HSE06 hybrid DFT gives Mg substituting for Si in chalcopyrite ZnSiP2 (space group I-42d) (1 in 10) (remark: doubtful: it includes the strain energy of another functional's geometry) a substitution energy of 2.42 eV. r2SCAN+SOC predicts that hafnium on the lanthanum site in La2Pt3Ga4Al (space group P-4m2, no. 115) (1 in 8) has a density of states within about 0.4 eV of the Fermi level of 0.496 states/eV per atom. PET-OMat-S (machine-learned potential) gives Li substituting for Si in Mn3Si (space group Fm-3m) (1 in 8) a substitution energy of 2.65 eV. DFT-LDA gives a neutral silicon vacancy defect (site 1 of 4) in Ti5Nb5Si6 (space group Cm, no. 8) (48-atom cell, from the pure elements) (remark: doubtful: it includes the strain energy of another functional's geometry) a formation energy of 4.10 eV. r2SCAN meta-GGA gives a neutral Y-on-Mg antisite in MgY3Pd4 (space group P4/mmm) (32-atom cell) a mean outward shift of the defect site's first shell of neighbours of 0.019 Å and a largest shift of a host atom of 0.083 Å. HSE06 hybrid DFT predicts that PtCu2Al (space group F-43m, no. 216) has a calculated band gap of 0.00 eV. r2SCAN+D4 gives a (001)-oriented LiGaSi2O6 clinopyroxene surface (space group C2/c, no. 15) (5.0 Å film) an electron affinity of 3.93 eV. PET-MAD-S 1.6 (machine-learned potential) predicts that Ir6Zn5Ge (space group Cmmm) has a lowest optical phonon at the zone centre (negative if imaginary) of 49.33 cm⁻¹. HSE06 hybrid DFT gives neutral interstitial potassium in KCrS2 (space group R3m, no. 160) (28-atom cell, from the pure elements) (remark: doubtful: it includes the strain energy of another functional's geometry) a formation energy of 3.02 eV. WC predicts that a 2D sheet of VSn4Se10 (space group C2/m, no. 12) (2 layers) (remark: doubtful: the cells may differ in a second way, such as a distortion that only some of them made, so their differences needn't come from the stated change) has a work function of 5.41 eV. HISS predicts that sulfur on the selenium site in Pt2AgSe4 (space group I41/amd, no. 141) (1 in 16) has a density of states within about 0.4 eV of the Fermi level of 0.412 states/eV per atom. r2SCAN meta-GGA predicts that TaReSi (space group P-62m) has a density of states within about 0.2 eV of the Fermi level of 0.621 states/eV per atom. DFT-LDA predicts that the (100) surface of Ti5InBi2 (space group I4/mcm) (10.6 Å film) has a density of states within about 0.2 eV of the Fermi level of 1.211 states/eV per atom. PET-OMat-S (machine-learned potential) predicts that Pt2AuSn4 (space group R-3m) has a bulk modulus of 91 GPa. MACE-MPA-0 (machine-learned potential) gives the neutral oxygen interstitial in Ga3AlN4 (space group Fmm2, no. 42) (32-atom cell, from the pure elements) a formation energy of 1.32 eV. GGA-PBEsol predicts that iron on the molybdenum site (next to 1 Al, 3 Ti and 4 W) in TiW2Mo4Al (space group R-3m, no. 166) (1 in 16) has a density of states within about 0.4 eV of the Fermi level of 0.793 states/eV per atom. HSE06 hybrid DFT predicts that neutral germanium on the palladium site (site 2 of 3) in Sr2Pd4Ge3Si (space group P-4m2, no. 115) (30-atom cell) has a density of states within about 0.4 eV of the Fermi level of 0.351 states/eV per atom. r2SCAN+D4 predicts that Mg2Cd3S3Se2 (space group R3m, no. 160) has an electron effective mass of 0.19 m_e. r2SCAN+SOC gives Ag8CuSn2 (space group C2/m) a calculated band gap of 0.00 eV. rVV10 gives Mg2Al2Se3Te2 (space group P-3m1, no. 164) a calculated band gap of 1.60 eV. r2SCAN meta-GGA gives a (110)-oriented KAuC2 surface (space group P4/mmm, no. 123) (12.0 Å film) a calculated smallest direct gap of 2.127 eV. HSE06 hybrid DFT gives a neutral molybdenum vacancy defect (next to 6 Se) in Mo2Se3Te (space group R3m, no. 160) (24-atom cell) (remark: doubtful: the moment doesn't fit the electron count, so bands are partly filled on this k-mesh) a calculated gap between filled and empty levels of 0.000 eV, a net spin moment of the cell of 1.5 μB and a largest spin moment on one atom of 0.319 μB. r2SCAN meta-GGA predicts that MgZrRh (space group Pnma, no. 62) has a formation energy of -0.59 eV/atom. r2SCAN+D3(BJ) predicts that Mg4TeSeCl4 (space group C2/m) has a mean distance from Te to its 6 nearest neighbours of 2.822 Å and a mean distance from Se to its 6 nearest neighbours of 2.748 Å.